Formula, Space group, Case, Theory, Remark, Result
platinum incorporated at one Al lattice site 5.8 Å beneath the RuAl(100) surface (Al-terminated), -, -, rev-vdW-DF2, this method missed its lab check on pure metals, "substitution energy (Pt taken from solid Pt, Al returned to solid Al) 1.84 eV"
Ta(NH2)I2(ads) → TaI2(ads) + NH2(ads) on ε-TaN(10-11) (N termination), -, -, r2SCAN+rVV10//rev-vdW-DF2, this method puts whole depositions too far uphill, reaction energy (each species adsorbed separately) -0.42 eV
*SiBrCl3 → *SiBrCl2 + *Cl on Mo3Si(110) (Si-terminated), -, -, rev-vdW-DF2, "not checked against measurements; an adsorbed state has a lower form, perhaps behind a barrier", reaction energy (each species adsorbed separately) -1.30 eV
"breaking of the Si-Sn bond in a cluster model of SiGeSn, SiH3-SnH3, on reaction with F⁻ in the aqueous phase", -, "3 further explicit waters, etchant at 1 mol/L, associative path", ωB97M-V/SMD//B3LYP-D4, this method missed its lab check, electronic energy of the product complex relative to the separated reactants -70.2 kJ/mol
ZrPdSi, Pnma, "r2SCAN structure, axes b < a < c", DFT (PBEsol), -, ballistic conductance per area (across the (111) plane) 0.0602 ×10¹⁵ S/m²
bare monoclinic HfO2(-111), -, "ordered monolayer of the carboxylic acid C12H24O3 (R-COOH → RCOO* + H*, R = 11-hydroxyundecyl, H* on a surface anion)", BEEF-vdW on rev-vdW-DF2 geometries, this kind of calculation missed its lab check, packing density with the lowest energy per molecule (out of 2.29 and 4.58) 2.29 molecules/nm²
gas-phase dissociative ionization e⁻ + SiH2(OSiMe3) → SiH2⁺ + OSiMe3 + 2 e⁻, -, -, CCSD(T)//ωB97X-D3(BJ), not checked against measurements, thermochemical threshold energy at 0 K 13.64 eV
2×1-reconstructed (100) face of silicon with one hydrogen atom chemisorbed on every dimer atom, -, "band of the symmetric Al-C stretch of CH3 bonded to Al (mixed with the rock of CH3 bonded to Al; one mode per cell) at the reacting site after the step Si-H* + AlMe3 → Si-AlMe2* + CH4, 1.2 nm² cell", r2SCAN+rVV10, the product may have lower forms, harmonic wavenumber 582 cm-1
a-SiO2 (4.1 OH/nm²), -, "(dimethylamino)dimethyl(3,3,3-trifluoropropyl)silane adsorbed, 1.45 nm² cell", optB88-vdW//r2SCAN+rVV10, not checked against measurements; one patch of a glass that a learned potential made; the slab has a lower form, molecular adsorption energy (negative if bound) -1.39 eV
silicon carbide (SiC), F-43m, "interstitial Na at the (111) extrinsic stacking fault, charge +1", PBEsol on r2SCAN geometries, not checked against measurements, "segregation energy (on the lowest site in or beside the fault, negative if bound, from the side of the polar fault on which the guest's energy is lower) -1.223 eV"
Si0.5Ge0.5(100)-(2×1):H surface (one H on each dimer atom) with 19.6 O per nm² then adsorbed, -, "reaction H2O(g) → O(surface) + H2(g), 1.23 nm² cell", HSE06//r2SCAN+rVV10, "r2SCAN+rVV10 missed its lab check on metals; a rebuilt layer, which a real surface needn't reach; one random arrangement of the alloy", mean reaction energy (from zero up to this coverage) -0.96 eV
amorphous InGaZnO4 (cooled at 3 K/ps), -, "Zn atom (bonded to 5 O; to 4 O without the defect; 2.59 Å from the defect) at interstitial H (charge -1; as a hydroxyl; nearest metals Ga at 2.4 Å, Zn at 2.6 Å, Ga at 2.6 Å, In at 2.7 Å and In at 2.9 Å)", r2SCAN meta-GGA, "not checked against measurements; a learned potential made the glass; metals trap two of the electrons, and in HSE06 such forms are almost never as stable as charge +1; includes a lasting rearrangement of the glass; without the cell's charged background, about 0.2 eV higher per unit of positive charge; with the core hole its sign may differ", initial-state Zn 1s binding-energy shift (relative to its element's mean in the defect-free film) -0.09 eV; initial-state Zn 1s binding-energy shift (relative to the same atom without the defect) -0.04 eV
aqueous half-reaction [Cu(NH3)2(H2O)4]²⁺ + e⁻ ⇌ [Cu(NH3)2]⁺ + 4 H2O, -, -, ωB97M-V/C-PCM//B3LYP-D4 with no outer waters and a literature proton hydration energy, the same calculation in ωB97M-V/SMD missed its lab check, standard reduction potential vs SHE 0.92 V
B2 nickel monoaluminide, Pm-3m, Cd dopant on a Ni site, RPBE, not checked against measurements, relaxation volume 12.3 Å³; slope of the formation energy with tensile biaxial strain in the (001) plane -79 meV/%; slope of the formation energy with tensile strain under uniaxial stress along [100] -24 meV/%
perovskite SrTiO3 with 1 Sr replaced by La and 1 Ti by Al in a supercell of 4 formula units, -, "lowest arrangement found, (111) film at -2% biaxial strain, space group P1, pseudocubic axes a ≤ b ≤ c", DFT (PBEsol), not checked against measurements; for one orientation of the dopants, lattice constant a 3.812 Å; lattice constant b 3.820 Å; lattice constant c 3.846 Å; volume per formula unit 55.97 Å³; mean bond angle at the anions that join octahedra 168.7 degrees; largest deviation of a cell angle from 90° 1.5 degrees
"bare Ru(0001) vs. methylated a-SiO2 as a SiOCH model (2.8 nm⁻² Si-CH3, 1.4 nm⁻² OH)", -, "initial uptake of tricarbonyl(2,3-dimethylbutadiene)ruthenium after the inhibitor trimethoxy(propyl)silane (100 Pa; a layer with a one-molecule gap in each cell wherever it stays), precursor at 10 Pa", transition-state theory on optB88-vdW//r2SCAN+rVV10 (no better than guessing on published processes), "r2SCAN+rVV10 missed its lab check on sticking probabilities; first steps on ideal surfaces, not a film's selectivity; one patch of a glass that a learned potential made; the slab may have a lower form; this approach missed its lab check on selectivity; uptake on Ru(0001) is rough; uptake on SiOCH may be too low", log10 of the uptake rate on Ru(0001) over that on SiOCH (150 °C) 10.5
antipolar o-Hf0.25Zr0.75O2 (Pbca) with uncompensated V_O on 4.69% of O sites, -, "stress-free, one quasi-random Zr24Hf8O61 cell", r2SCAN meta-GGA, not checked against measurements, energy relative to the polar Pca21 phase -15.2 meV per formula unit
isolated neutral I–Bi atom pair, -, "lowest electronic state found, head-on collision, by centre-of-mass energy", scalar-relativistic PBE0, not checked against measurements, distance of closest approach (at 300 eV) 1.062 Å; distance of closest approach (at 1000 eV) 0.794 Å; distance of closest approach (at 3000 eV) 0.581 Å
the reaction CHC(O)CHCO* → CC(O)CHCO* + H* on Ru(10-11), -, -, harmonic transition-state theory on optB88-vdW//rev-vdW-DF2, the same calculation in rev-vdW-DF2 missed its lab check on barriers, "log10 of the forward rate constant in s⁻¹ (200 °C) 8.2; log10 of the forward rate constant in s⁻¹ (300 °C) 9.1; log10 of the forward rate constant in s⁻¹ (400 °C) 9.8; log10 of the backward rate constant in s⁻¹ (300 °C, per site at unit coverages) 5.7"
hydrogenated amorphous silicon carbonitride (SiCN:H) with 21% H (modelled as Si46N32C26H28), -, "one Ar atom, at one cell's bottleneck, in a ring of 8 Si, 4 C and 4 N atoms, centred 1.57 Å from the nearest atom of the undisturbed glass, closest contact Ar to H 2.12 Å", transition-state theory on r2SCAN+rVV10, not checked against measurements; the glass is a bond-switching model; uncertain by an order of magnitude or more; a real film may be far more permeable, "log10 of the permeability in mol/(m s Pa) (that cell's, dilute gas, 25 °C) -48.1; log10 of the permeability in mol/(m s Pa) (that cell's, dilute gas, 200 °C) -35.6; log10 of the permeability in mol/(m s Pa) (that cell's, dilute gas, 400 °C) -29.2"
"ZrO2:Sr (Pca2₁, 3.12% cation-site substitution, 1.56% of O sites vacant for charge balance)", -, "(111) film at 0% biaxial strain, one quasi-random Zr31SrO63 cell, uniform polarization reversal with the polar and spacer layers swapping roles", r2SCAN meta-GGA, the same calculation in r2SCAN+rVV10 missed its lab check; real films switch at far lower fields, intrinsic coercive field from the path's steepest slope (forward) 8.7 MV/cm; intrinsic coercive field from the path's steepest slope (backward) 7.2 MV/cm
gas-phase insertion reaction of SiH2 with AlF3 giving Al(SiH2F)F2, -, -, transition-state theory with Eckart tunneling on PW6B95-D3(BJ)//ωB97X-D3(BJ), "the same calculation in ωB97M-V missed its lab check on rates; in ωB97M-V at 300 °C it's limited by collisions, so only an upper bound; overstated, as the saddle lies below the reactants; may be far slower at low pressure", "log10 of the rate constant in cm³ molecule⁻¹ s⁻¹ (100 °C, high-pressure limit) -9.3; log10 of the rate constant in cm³ molecule⁻¹ s⁻¹ (200 °C, high-pressure limit) -9.3; log10 of the rate constant in cm³ molecule⁻¹ s⁻¹ (300 °C, high-pressure limit) -9.2; log10 of the rate constant in cm³ molecule⁻¹ s⁻¹ (400 °C, high-pressure limit) -9.2"
cubic Laves phase Al2Lu, Fd-3m, -, LAK, not checked against measurements, ballistic conductance per area (across the (001) plane) 0.522 ×10¹⁵ S/m²; ballistic conductance per area (across the (110) plane) 0.536 ×10¹⁵ S/m²; ballistic conductance per area (across the (111) plane) 0.541 ×10¹⁵ S/m²; ballistic conductance per area (mean over all planes) 0.535 ×10¹⁵ S/m²
zinc-blende gallium antimonide, -, C dopant on a Ga site, HSE06 hybrid DFT, an unsure finite-size correction; a lower state may be missing; this method missed its lab check on levels, zero phonon line (hole capture at charge 0) 0.48 eV; relaxation energy (hole capture at charge 0) 0.11 eV; mean phonon energy (hole capture at charge 0) 22 meV; lower bound on the Huang Rhys factor (hole capture at charge 0) 5.0; classical barrier to nonradiative capture (hole capture at charge 0) 0.33 eV; emission peak if radiative (hole capture at charge 0) 0.37 eV
Mo((CH3)3CN)2(N(CH3)2)2(NH3) adsorbed on Mo/N-terminated β-Mo2N(001), -, -, optB88-vdW//rev-vdW-DF2, the same calculation in rev-vdW-DF2 missed its lab check; the program warned about an electronic state, "formation energy (against Mo(s), CH4(g), NH3(g) and H2(g)) 4.16 eV"
B-substituted wurtzite AlN (16.7% cation-site substitution), -, "(0001) film at +2% biaxial strain, one quasi-random Al40B8N48 cell, single domain", r2SCAN+rVV10, -, clamped-ion piezoelectric constant e33 -0.36 C/m²; internal-strain part of the piezoelectric constant e33 2.19 C/m²; clamped-ion elastic constant C33 481 GPa
ClF3 on free-standing graphene, -, "coverage 0.77 per nm², intact", r2SCAN+rVV10, -, shortest nonbonded distance from adsorbate Cl to surface C 2.88 Å; largest change in Cl-F bond length on adsorption 0.046 Å
product complex of the gas-phase ligand exchange Ir(acac)(CO)2 + SiCl4 → IrCl(CO)2 + SiCl3OC(CH3)(CHC(CH3)(O)), -, singlet; acac: acetylacetonate, ωB97X-D3(BJ), -, Si-O distance (bond that the reaction forms) 1.76 Å; Si-O Mayer bond order (bond that the reaction forms) 1.73
*SiHI3 → *SiHI2 + *I on CoSi2(111) (Si-terminated), -, -, RPBE//rev-vdW-DF2, "the reactant is unbound in this method, so this means little", activation barrier from the adsorbed reactant 0.59 eV
gas-phase dissociative ionization e⁻ + MoCpCl → MoCl + Cp⁺ + 2 e⁻, -, -, PBE0-D3(BJ)//ωB97X-D3(BJ), not checked against measurements, thermochemical threshold energy at 0 K 11.98 eV
gaseous SiMeBr, -, name: bromo(methyl)silicon, PBE0-D3(BJ)//ωB97X-D3(BJ), not checked against measurements, vertical ionization energy 8.72 eV; adiabatic ionization energy 8.30 eV; vertical electron affinity 0.90 eV; adiabatic electron affinity 1.09 eV; anion vertical detachment energy 1.24 eV
gaseous WClBr3, -, name: tribromochlorotungsten, ωB97M-V//ωB97X-D3(BJ), not checked against measurements, vertical ionization energy 8.25 eV; adiabatic ionization energy 8.05 eV; vertical electron affinity 1.85 eV; adiabatic electron affinity 2.43 eV; anion vertical detachment energy 2.97 eV